Computed values

PBEsol ΔSCF on r2SCAN+rVV10 geometries run on fluorinated wurtzite ZnO(10-10), with 11.9 F per nm², surface Zn atom (bonded to 2 F and O, and to F of the adsorbate; 1.2 Å below the adsorbate-free surface's top heavy atom; one of 2 alike) beside reacted ClF3 (split into ClF2 (on O and Zn) and F (on Zn)), coverage 0.75 per nm² (remark: its lab check passed, but had no case like this; the surface is metastable, as it has a lower form; its calibration, in a metal, may not carry over; other products may be lower) finished: core-level Zn 2p3/2 binding energy (from the vacuum level of the adsorbate-free surface, calibrated to one measured line) = 1028.35 eV
r2SCAN with HSE06 band edges run on AlInP2 in P-4m2, tetragonal, O interstitial defect (O_{i}) (remark: a lower state may be missing; a further charge may be stable) finished: highest stable charge = 0.00 e, lowest stable charge = -2 e
PBEsol on r2SCAN geometries run on interstitial Nb in amorphous Ti47N33O20, largest-void insertion with ionic relaxation, mean of the per-site values (remark: not checked against measurements; a learned potential made the glass; the glass settled further at some sites) finished: solution energy (against bulk Nb) = -0.03 eV
PBEsol ΔSCF on r2SCAN+rVV10 geometries run on bare Cu(100), Cl atom (bonded to Hf, and to Cu of the surface; one of 4 alike) of intact adsorbed HfCl4, coverage 0.99 per nm² (remark: its lab check passed, but had no case like this) finished: core-level Cl 2p3/2 binding energy (from the Fermi level, calibrated to one measured line) = 198.73 eV
rev-vdW-DF2 run on the reaction MoI4* → MoI3* + I* on Si-terminated tetragonal MoSi2(112) precovered with 19.4 Mo per nm², 1.24 nm² cell (remark: this method missed its lab check on clean surfaces' barriers; the barrier may be too high, as the path starts above the reactants' lowest state; the surface itself rearranges; the layer rearranges into a lower form than its reference; only an estimate, as no saddle converged; further bonds break past the saddle) finished: energy of the transition state relative to the gas-phase reactant = -8.14 eV
r2SCAN+rVV10 run on monoclinic (P21/c) HfO2 with Sc on 12.5% of the cation sites and compensating vacancies on 3.12% of the O sites, clamped to the polar phase's (001) plane at 0% biaxial strain, in its own lowest orientation, one quasi-random Hf28Sc4O62 cell (remark: not checked against measurements) finished: mean static permittivity (at fixed strain) = 16.7, static permittivity normal to the film (at fixed strain, with its long axis along the film's normal and its twofold axis in the film's plane) = 14.8, mean optical permittivity = 4.52, lowest principal static permittivity (at fixed strain) = 14.3, middle principal static permittivity (at fixed strain) = 17.9, highest principal static permittivity (at fixed strain) = 17.9
DFT-r2SCAN run on interstitial H at the (11-21) twin boundary in WC-type TaN, one solute atom per 0.66 nm² (remark: not checked against measurements; the host has moments that may be an artifact) finished: Rice-Wang change in the work of separation per solute atom (negative if embrittling) (solute at its most stable site on either fracture surface) = -1.74 eV, change in the work of separation per area (solute at its most stable site on either fracture surface) = -0.42 J/m², free-surface segregation energy from an interstitial site in bulk TaN (negative if bound) (solute at its most stable site on either fracture surface) = -1.90 eV
DFT-r2SCAN run on dimolybdenum carbide in Pbcn, orthorhombic, Sn diffusing interstitially, lattice constants a < c < b (remark: not checked against measurements) finished: migration barrier (along [001]) = 0.87 eV, migration barrier (in all three dimensions) = 2.02 eV, solution energy at the highest saddle (against bulk Sn) = 8.34 eV
HISS run on α-quartz silica, K-C pair (K_{i}–C_{O}), total magnetic moment 1 μB for q = +2 and 2 μB for q = +1, metastable configuration at q = +1 (remark: it has rearranged away from the named sites; this method missed its lab check) finished: transition level above valence band (+2/+1) = 2.24 eV, transition level below conduction band (+2/+1) = 6.74 eV
LAK on r2SCAN geometries run on amorphous In-Ga-Zn-O (In:Ga:Zn = 1:3:6), O atom (bonded to 2 In and 2 Zn at 1.97 to 2.12 Å), defect-free, melt-quenched sample 6 (remark: such values missed their lab check; a learned potential made the glass) finished: quadrupole coupling C_Q of ¹⁷O = -2.72 MHz
rev-vdW-DF2 run on reaction RhCl(CO)2* → RhCl(CO)* + CO* on Si-terminated MnP-type RhSi(011) (axes b < a < c) precovered with 7.6 Cl per nm², surface cell area 1.58 nm² (remark: this method missed its lab check on clean surfaces' barriers; the layer rearranges into a higher form than its reference, and a lower one may exist; any barrier to entering the layer is left out) finished: energy of the transition state relative to the gas-phase reactant = -1.46 eV
DD-PBE0 on HSE06 geometries run on θ-alumina, Mg-Ga pair (Mg_{Al}–Ga_{Al}), charge +1, spin 1, on the Al site with 4 O at a mean 1.77 Å and the Al site with 6 O at a mean 1.93 Å, about C1 symmetry, nucleus: O with 3 Al at 1.77 to 1.87 Å, 2.63 Å from the atom with the most spin finished: isotropic ¹⁷O hyperfine coupling a = -5.37 MHz, axial ¹⁷O hyperfine coupling b (A∥ = a + 2b) = -4.14 MHz, quadrupole coupling eQVzz/h of ¹⁷O = 4.03 MHz, net spin on the atom (in its Voronoi cell) = 0.044 electrons
PBEsol ΔSCF on r2SCAN+rVV10 geometries run on bare (111)-oriented rhodium surface, S atom (bonded to H and C, and to 2 Rh of the surface) of intact adsorbed MeSH, 1.01 nm⁻² coverage (remark: its lab check passed, but had no case like this; at best metastable, as a reacted form is lower) finished: core-level S 2p3/2 binding energy (from the Fermi level, calibrated to one measured line) = 164.11 eV
r2SCAN-D4/SMD//B3LYP-D4 run on the aqueous cleavage of the Si-O bond of Si(OSiH3)F2-OSiH3 (a cluster model of SiO2) by HF2⁻, 6 further explicit waters, etchant at 1 mol/L, an alternative to the lowest path found, associative path (remark: this method missed its lab check) finished: Gibbs energy barrier at 25 °C (largest rise from the reactants or any minimum reached first) = 30.2 kJ/mol
DFT-HSE06 run on hexagonal La2O3 in P-3m1, Hf on La's site next to interstitial O, charge +2, spin 1/2, about C1 symmetry, nucleus: La with 8 O at 2.34 to 3.03 Å, 2.77 Å from the atom with the most spin finished: net spin on the atom (in its Voronoi cell) = -0.006 electrons, net p spin on the atom (in its PAW sphere) = -0.001 electrons, net d spin on the atom (in its PAW sphere) = -0.002 electrons, net f spin on the atom (in its PAW sphere) = -0.001 electrons
DFT-HSE06 run on monoclinic gallium oxide, Zn-C pair (Zn_{Ga}–C_{O}), lowest-energy configuration for each charge state (remark: the pair may not be bound; not checked against measurements) finished: change in formation energy at a hydrostatic volume change of -1.5% (charge -1, Fermi level at the valence band top) = 155 meV, change in formation energy at a hydrostatic volume change of +1.5% (charge -1, Fermi level at the valence band top) = -154 meV, change in formation energy at -2% biaxial strain in the (001) plane (charge -1, Fermi level at the valence band top) = 626 meV, change in formation energy at +2% biaxial strain in the (001) plane (charge -1, Fermi level at the valence band top) = -720 meV, change in formation energy at -1% strain under uniaxial stress along [100] (charge -1, Fermi level at the valence band top) = 114 meV, change in formation energy at +1% strain under uniaxial stress along [100] (charge -1, Fermi level at the valence band top) = -112 meV